Simulation summary

According to DFT-HSE06, a neutral Cu vacancy (site 2 of 3) in ZrCu3 (space group C2/m) (36-atom cell) has an average DOS within approximately ±0.4 eV of the Fermi level of 0.657 states/eV per atom.

At the r²SCAN+SOC level, the neutral v_Al defect in Ga2Al2AsSb3 (space group Pmm2, orthorhombic) (32-atom cell, from the pure elements) (remark: doubtful: it includes the strain energy of another functional's geometry) shows an E_f of 3.05 eV.

At the DFT-HSE06 level, a neutral Mo vacancy (site 2 of 2) in W5Mo3 (space group P4/mmm) (32-atom cell, Mo-rich) (remark: doubtful: it includes the strain energy of another functional's geometry) shows an E_f of 4.35 eV.

At the DFT (LDA) level, a Ba7Sr4Ca(10-10) slab (space group P-3m1, trigonal) (5.8 Å film) shows a workfunction of 0.94 eV.

According to HISS, Cu2ZnGeTe4 (space group I-4, tetragonal) has a calculated electronic gap between occupied and empty levels of 1.036 eV.

At the DFT-PBEsol level, BaMgGa4 (space group P6/mmm, hexagonal) shows a V/N of 22.6 A^3/atom.

According to r²SCAN+SOC, a LaHfGe3(11-20) slab (space group P6_3/mmc, hexagonal) (12.8 Å film) has a workfunction of 4.18 eV.

According to DFT-PBEsol, Zn substituting for Ga in Ca6MgGa (space group C2/m) (1 in 4) has a substitution energy E_sub of 0.67 eV.

At the r²SCAN+SOC level, the Cd_Ga defect in LaPdGaAl (space group R3m, rhombohedral) (1 in 8) (remark: doubtful: it includes the strain energy of another functional's geometry) shows a substitution energy E_sub of 1.01 eV.

At the DFT-PBEsol level, La2Rh3Ge (space group P63/mmc) shows a V/N of 18.4 A^3/atom.

At the r²SCAN+rVV10 level, a 2D sheet of MgTeMoO6 (space group P2_12_12, orthorhombic) (1 layer) shows an E_vac − E_VBM of 8.20 eV.

According to DFT (LDA), a 2D sheet of InSiTe3 (space group P-31m, trigonal) (2 layers) has a calculated minimum vertical band gap of 0.620 eV.

At the rev-vdW-DF2 level, Au5Ag2 (space group C2/c, monoclinic) shows an average DOS within approximately ±0.4 eV of the Fermi level of 0.282 states/eV per atom.

According to DFT-r2SCAN, a Ga2BAs2Sb(100) slab (space group Imm2, orthorhombic) (7.8 Å film) has a calculated minimum vertical band gap of 0.846 eV.

At the HISS+SOC level, the (10-10) surface of Mg3Y3PtSi2 (space group P-62m) (12.4 Å film) shows a calculated energy gap of 0.00 eV.

At the rVV10 level, a 2D sheet of Pd5BiSe2 (space group I4/mmm, tetragonal) (1 layer) shows an average DOS within approximately ±0.2 eV of the Fermi level of 0.634 states/eV per atom.